Computed values

When an O atom (bonded to 2 In and 2 Zn; 3.69 Å from the defect) at interstitial H (charge +1; as a hydroxyl; nearest metals Zn at 2.5 Å, Ga at 2.6 Å, In at 2.6 Å, Zn at 2.9 Å and In at 3.1 Å) in amorphous InGaZnO4 (cooled at 270 K/ps) is calculated with LAK on r2SCAN geometries (remark: such values missed their lab check; a learned potential made the glass), the quadrupole coupling C_Q of ¹⁷O is 2.96 MHz.
When the reaction [C4H9O3P]H* + MoCl5 → [C4H9O3P]MoCl4* + HCl at a full inhibitor layer of butylphosphonic acid (bound by BuPO3H2 + OH* → PC4H10O3* + H2O; 3.4 per nm²) on amorphous SiO2 with 4.1 OH per nm² (1.45 nm² cell) is calculated with r2SCAN+rVV10 (remark: not checked against measurements; a chelated product may be lower; one patch of a glass that a learned potential made; the slab has a lower form), the reaction energy (from the separated reactants to the adsorbed products) is -0.64 eV and the reaction energy (from the separated reactants to the separated products) is 0.03 eV.